Calculations on Cu6AsN (space group Fm-3m) with AM05 (remark: doubtful: the cell and its end members may not have kept one structure) yield a mixing enthalpy with respect to Pm-3m Cu<sub>3</sub>N and Pm-3m Cu<sub>3</sub>As of 15.42 meV/atom.